Simulation summary

With r²SCAN+rVV10, we obtain for the reaction Ge-O + H2 → Ge-H + H-O of one molecule with one Ge-O bond in amorphous phase of GeO2 (activated complex for one scissile bond (1.77 Å, chosen for a low TS), attacked Ge center bound to 4 O, leaving-group O to 2 Ge at 116° to the scissile bond) (remark: a learned potential made the glass; reducing the cations instead may be far more favourable) a Bader charge of the attacked Ge of 2.39 e, a Bader charge of the leaving O of -1.21 e, a Bader charge of the molecule's attacking H of -0.32 e and a Bader charge of the transferred H of 0.44 e.